DFT results

Compound	Space group	Case	Method	Remark	Result
hydroxylated monoclinic HfO2(001), with 7.6 bridging OH per nm²	-	ordered monolayer of the silanetriol C10H7F17O3Si (O-H* + R-Si(OH)3 → O-Si(OH)2R* + H2O, R = 1H,1H,2H,2H-perfluorodecyl), 2.53 molecules per nm², 2 per cell	rev-vdW-DF2	this kind of calculation missed its lab check; the silanes aren't cross-linked	d_SAM (top uncoated-surface atom to top adsorbate atom, excl. H) 11.7 angstrom
argutite (GeO2)	-	substitutional Au impurity at the Ge site, charge 0, spin 1/2, about C2h symmetry, nucleus: Ge with 6 O at 1.86 to 1.91 Å, 3.47 Å from the atom with the most spin, mean of 4 alike	r2SCAN on HSE06 geometries	the isotropic part lacks core polarization	isotropic ⁷³Ge hyperfine constant -3.00 MHz; anisotropic ⁷³Ge hyperfine coupling constant b (A∥ = a + 2b) -0.15 MHz
amorphous ZrF4	-	reaction Zr(PMe3)* + 4 F* → Zr vacancy + ZrF4(PMe3)(g) at a top Zr atom (originally bonded to 6 F), surface unit cell of 1.39 nm²	HSE06-D3(BJ)//r2SCAN+rVV10	not checked against measurements; one site of one small amorphous model	etch product desorption energy 3.36 eV
alpha-Al2O3	R-3c	N on O's site next to interstitial Cu, charge +3, spin 3/2, about C1 symmetry, nucleus: Cu with 5 O at 1.91 to 1.98 Å, 1 N at 1.93 Å and 1 Al at 2.28 Å, part of the defect, 1.93 Å from the atom with the most spin	r2SCAN on HSE06 geometries	not checked against measurements	nuclear quadrupole coupling constant e²qQ/h of ⁶³Cu 29.6 MHz
Si(110) surface with all other sites capped by H	-	band of the bend of SiH bonded to three Si (4 modes per cell) at the reacting site before the step Br* + H* → HBr(g) (at two bonded surface atoms (Ge-Br and Ge-H)), 1.3 nm² supercell	rev-vdW-DF2	-	intensity-weighted ⟨ν̃_harm⟩ 600 cm^-1
a single Au adatom at an A step (with a square microfacet) of Re(0001)	-	-	DFT (PBEsol)	the same calculation in r2SCAN+rVV10 missed its lab check on barriers	Ed on the upper terrace (hop mechanism) 0.206 eV; activation energy for adatom hopping along the foot of the step 0.572 eV; step-descent barrier by hopping, from the upper step edge 0.210 eV; EES (hopping), descent saddle relative to terrace saddle -0.076 eV
B_1 on clean GaN(10-10)	-	-	rev-vdW-DF2	the same calculation in r2SCAN+rVV10 missed its lab check on barriers; the adatom is metastable, as it's lower once it enters or rearranges the surface; it may sink or react before it hops	lowest-barrier direction's hop activation energy 1.187 eV; hopping diffusion barrier E_hop along the next-easiest direction after the easiest 3.475 eV
2H-AlN	-	substitutional Be impurity at the Al site next to a substitutional O impurity at the N site, charge 0, Cs symmetry, local vibrational mode: the only one, in a phonon gap	RPBE at r2SCAN's lattice	its lab check passed, but had no case like this	ω_harm 585 cm^-1